According to r2SCAN shifted to the HSE06 gap, Pb₂Te₂O₇ (#8) has an onset of direct absorption at 1 per μm of 3.71 eV, a calculated onset above band gap of 0.22 eV, an onset of direct absorption at 10 per μm of 3.84 eV, a direct absorption at 589 nm of 0.00 per μm and an efficiency of an ideal solar cell 0.5 μm thick by direct absorption of 0.5 %. According to r2SCAN+rVV10 shifted to the HSE06 gap, KLi2YCl6 (R3) has an onset of direct absorption at 1 per μm of 6.63 eV, a calculated onset above band gap of 0.00 eV, an onset of direct absorption at 10 per μm of 6.70 eV, a direct absorption at 589 nm of 0.00 per μm and an efficiency of an ideal solar cell 0.5 μm thick by direct absorption of 0.0 %. According to r2SCAN shifted to the HSE06 gap, LiB₆O₉F (#33) has an onset of direct absorption at 1 per μm of 8.66 eV, a calculated onset above band gap of 0.30 eV, an onset of direct absorption at 10 per μm of 9.11 eV, a direct absorption at 589 nm of 0.00 per μm and an efficiency of an ideal solar cell 0.5 μm thick by direct absorption of 0.0 %. At the r2SCAN+U+rVV10 shifted to the HSE06 gap level, CrCdRbBr₆ (#149) shows an onset of direct absorption at 1 per μm of 3.29 eV, a calculated onset above band gap of 0.10 eV, an onset of direct absorption at 10 per μm of 3.41 eV, a direct absorption at 589 nm of 0.00 per μm and an efficiency of an ideal solar cell 0.5 μm thick by direct absorption of 2.2 %. At the r2SCAN+rVV10 shifted to the HSE06 gap level, Na2YAcSe4 (P2/m) shows an onset of direct absorption at 1 per μm of 3.34 eV, a calculated onset above band gap of 0.50 eV, an onset of direct absorption at 10 per μm of 3.55 eV, a direct absorption at 589 nm of 0.00 per μm and an efficiency of an ideal solar cell 0.5 μm thick by direct absorption of 1.9 %. According to r2SCAN+rVV10 shifted to the HSE06 gap, AlCaCl₅ (#15) has an onset of direct absorption at 1 per μm of 6.58 eV, a calculated onset above band gap of 0.15 eV, an onset of direct absorption at 10 per μm of 7.17 eV, a direct absorption at 589 nm of 0.00 per μm and an efficiency of an ideal solar cell 0.5 μm thick by direct absorption of 0.0 %. According to r2SCAN+U shifted to the HSE06 gap, ZnCo(HPO₃)₂·5H₂O (#2) has an onset of direct absorption at 1 per μm of 6.28 eV, a calculated onset above band gap of 1.23 eV, an onset of direct absorption at 10 per μm of 7.75 eV, a direct absorption at 589 nm of 0.00 per μm and an efficiency of an ideal solar cell 0.5 μm thick by direct absorption of 0.0 %. According to r2SCAN+rVV10 shifted to the HSE06 gap, C₁₅H₁₈Cl₂O (#5) has an onset of direct absorption at 1 per μm of 5.23 eV, a calculated onset above band gap of 0.04 eV, an onset of direct absorption at 10 per μm of 5.40 eV, a direct absorption at 589 nm of 0.00 per μm and an efficiency of an ideal solar cell 0.5 μm thick by direct absorption of 0.0 %. At the r2SCAN+U shifted to the HSE06 gap level, VNbAcO₆ (#5) shows an onset of direct absorption at 1 per μm of 3.05 eV, a calculated onset above band gap of 0.04 eV, an onset of direct absorption at 10 per μm of 4.81 eV, a direct absorption at 589 nm of 0.00 per μm and an efficiency of an ideal solar cell 0.5 μm thick by direct absorption of 2.4 %. At the r2SCAN+rVV10 shifted to the HSE06 gap level, CeNdH2Br4 (P-6m2) (remark: 4f levels left out) shows an onset of direct absorption at 1 per μm of 4.09 eV, a calculated onset above band gap of 0.03 eV, an onset of direct absorption at 10 per μm of 6.78 eV, a direct absorption at 589 nm of 0.00 per μm and an efficiency of an ideal solar cell 0.5 μm thick by direct absorption of 0.0 %. At the r2SCAN+rVV10 shifted to the HSE06 gap level, Ba₂PoI₂ (#164) shows an onset of direct absorption at 1 per μm of 3.48 eV, a calculated onset above band gap of 0.33 eV, an onset of direct absorption at 10 per μm of 3.60 eV, a direct absorption at 589 nm of 0.00 per μm and an efficiency of an ideal solar cell 0.5 μm thick by direct absorption of 1.2 %. According to r2SCAN+rVV10 shifted to the HSE06 gap, Rb3AuHCl (P21/m) has an onset of direct absorption at 1 per μm of 3.27 eV, a calculated onset above band gap of 0.08 eV, an onset of direct absorption at 10 per μm of 3.76 eV, a direct absorption at 589 nm of 0.00 per μm and an efficiency of an ideal solar cell 0.5 μm thick by direct absorption of 2.4 %.